{"formula": "amorphous HfO2 film surface with an areal OH density of 6.7/nm²", "case": "reaction O-[C3H9Si]* + Hf(NO3)4 → O-Hf(NO3)3* + [C3H9Si]NO3 at a full inhibitor layer of (dimethylamino)trimethylsilane (bound by SiMe3(NMe2) + H* → SiC3H9* + C2H7N; 2.5 per nm²), less one molecule per cell,, 1.19 nm² cell, gas at 10 Pa", "xc": "transition-state theory on rev-vdW-DF2//r2SCAN+rVV10", "remark": "not checked against measurements; one patch of a glass that a learned potential made; with estimated vibrations", "log10 of the net rate per site in s⁻¹, ignoring competing reactions (150 °C)": -9.5, "log10 of the net rate per site in s⁻¹, ignoring competing reactions (250 °C)": -7.4, "log10 of the net rate per site in s⁻¹, ignoring competing reactions (350 °C)": -6.9}
{"formula": "bare Ru(0001) surface", "case": "reaction C2F3O2* → C2F3O* + O* at a full inhibitor layer of CF3COOH (bound by CF3COOH → C2O2F3* + ½ H2; 6.3 per nm²), 1.57 nm² cell", "xc": "transition-state theory on r2SCAN+rVV10", "remark": "this method missed its lab check on layers' densities and losses; the products may lie far above their lowest places; with estimated vibrations", "log10 of the reverse rate constant in s⁻¹ (250 °C)": 8.5}
{"formula": "bare TiN(100) surface", "case": "(cyclopentadienyl)tris(dimethylamido)zirconium adsorbed on a full inhibitor layer of butanethiol (bound by BuSH → C4H9S* + ½ H2; 5.6 per nm²), less one molecule per cell,, 1.78 nm² cell, gas at 10 Pa", "xc": "transition-state theory on r2SCAN+rVV10", "remark": "not checked against measurements; its electronic state is in doubt; the reference layer relaxed to a lower form; with estimated vibrations", "log10 of the equilibrium fractional coverage by the intact molecule, ignoring reactions (250 °C)": -9.8}
{"formula": "methylated amorphous SiO2 with 2.8 × 10¹⁴ Si-CH3/cm² and 1.4 × 10¹⁴ OH/cm² (SiOCH model)", "case": "reaction O-[C3H9Si]* + Cu(hfac)2 → O-Cu(hfac)* + [C3H9Si]hfac (Cu(hfac)2 = bis(hexafluoroacetylacetonato)copper) at a full inhibitor layer of (dimethylamino)trimethylsilane (bound by SiMe3(NMe2) + H* → SiC3H9* + C2H7N; 0.7 per nm²), 1.45 nm² cell", "xc": "rev-vdW-DF2//r2SCAN+rVV10", "remark": "not checked against measurements; an unconfirmed saddle; one patch of a glass that a learned potential made; the slab may have a lower form", "transition-state energy (relative to the separated reactants) [eV]": 1.20}
{"formula": "bare W(110)", "case": "bis(cyclopentadienyl)dihydridomolybdenum adsorbed on a full inhibitor layer of aniline (bound by aniline → C6H6N* + ½ H2; 2.7 per nm²), 1.48 nm² cell", "xc": "optB88-vdW//r2SCAN+rVV10", "remark": "not checked against measurements", "molecular adsorption energy (negative if bound) [eV]": -1.00}
{"formula": "bare Cu(111) surface", "case": "reaction Ru(EtCp)(NC4H4) → C11H12NRu* + H* (by C-H scission; Ru(EtCp)(NC4H4) = (ethylcyclopentadienyl)(pyrrolyl)ruthenium) at a full inhibitor layer of butanethiol (bound by BuSH → C4H9S* + ½ H2; 6.1 per nm²), less one molecule per cell,, 1.48 nm² cell", "xc": "rev-vdW-DF2//r2SCAN+rVV10", "remark": "not checked against measurements", "transition-state energy (relative to the separated reactants) [eV]": 2.67, "activation barrier (from the adsorbed state) [eV]": 3.20, "shift of the transition-state energy by the inhibitor (inhibited less uninhibited surface, each at its best site) [eV]": 2.15, "reaction energy (from the separated reactants to the adsorbed products) [eV]": 2.13}